First-principles data

With GAM, we obtain for delta-GaSe (P6_3mc) ([1-100]–[11-20] shear strain: +3%) an average electron effective mass of 0.13 mₑ. In the lab, unstrained GaSe (phase not stated) shows an electron mass of 0.3 m_e (along c, direct-gap conduction band minimum).